Calculated properties

## transition state of the gas-phase reaction Ru(acac)2(CO) + C6H5OH → RuH(OC6H5)(acac)2(CO), singlet path; second reactant: a molecular model of a phenolic hydroxyl; surface modeled: an oxidised carbon mask, or a resist; acac: acetylacetonate
ωB97X-D3(BJ) results
r(H–O) for the bond being broken: 2.63 angstrom
Mayer bond order of the breaking H–O bond: 0.00
length of the forming Ru–H bond: 1.62 angstrom
MBO of the forming Ru–H bond: 0.57
length of the forming Ru–O bond: 2.03 angstrom
MBO of the forming Ru–O bond: 0.74

## reactant complex of the gas-phase protolysis Ru(acac)2(CO)2 + N2H4 → Ru(NH2NH)(acac)(CO)2 + Hacac, singlet; Hacac: acetylacetone (enol), acac: acetylacetonate
ωB97X-D3(BJ) results
r(H–O) for the bond made in the reaction: 1.71 angstrom
Mayer bond order for the hydrogen–oxygen bond established in the course of the reaction: 0.09